First-principles data

gallium aluminum antimonide (GaAlSb₂) (#160), -2.25% strain applied along the [0001] axis; SevenNet-l3i5 (machine-learned potential); lowest q = 0 optical phonon frequency ν_opt (minus sign if imaginary) 40.70 cm⁻¹
B4Sb2AsP (P-42m); PBE; lowest q = 0 optical phonon frequency ν_opt (minus sign if imaginary) 134.9 cm⁻¹
WS2, sheet, +3.2% uniaxial strain in its plane, at right angles to a shortest lattice vector, other dimensions held; PBE; lowest q = 0 optical phonon frequency ν_opt (minus sign if imaginary) 278.2 cm⁻¹
In2GaSb3 (Imm2); PET-OMAD-S+D3(BJ) (machine-learned potential); lowest q = 0 optical phonon frequency ν_opt (minus sign if imaginary) 36.77 cm⁻¹
rock-salt SnSb, +0.5% strain applied along the [001] axis; PBEsol; lowest q = 0 optical phonon frequency ν_opt (minus sign if imaginary) 77.57 cm⁻¹
hcp Hf (P63/mmc), -1.5% biaxial strain in the (10-10) plane; PBE; lowest q = 0 optical phonon frequency ν_opt (minus sign if imaginary) 80.69 cm⁻¹
Fe5Co3Ni2 (Cmmm); EAM (force field); lowest q = 0 optical phonon frequency ν_opt (minus sign if imaginary) 117.5 cm⁻¹
palladium nickel silicide (PdNi₃Si₄) (#26); SevenNet-l3i5 (machine-learned potential); lowest q = 0 optical phonon frequency ν_opt (minus sign if imaginary) 69.29 cm⁻¹